Calculated properties

the first transition state in the aqueous oxidation of the Ga-P bond of Ga(OH)2(H2O)-PH2 (a cluster model of GaP) by H2O2, 1 further explicit water, etchant at 1 mol/L, multistep oxidation; at this point: Ga-O forms by B3LYP-D4/C-PCM → Ga–P(leaving group) distance 2.334 Å, magnitude of the unstable-mode frequency 64 cm-1, d(Ga–O) of the forming bond 3.005 Å, angle between the incoming and leaving groups at the reaction center 83 deg